First-principles data

We ran r²SCAN+rVV10 on H adsorbed on clean Si(100)-p(2×2) with tilted dimers, 1.7 atoms/nm² (1.18 nm² cell) (remark: from a provisional projection) and found that its mean ICOHP for H-Si pairs where the added H binds to 1 Si is -6.10 eV and its mean H-Si bond order (ICOBI) for added H bonded to 1 Si is 0.94.